First-principles data

PBEsol predicts that Ag2CO3 in P21/m (+1.5% biaxial strain in the (010) plane) has a strain energy per atom of 1.519 meV per atom and a direction-averaged in-plane stress σ$_{ip}$ (positive for tension) of 1.292 GPa.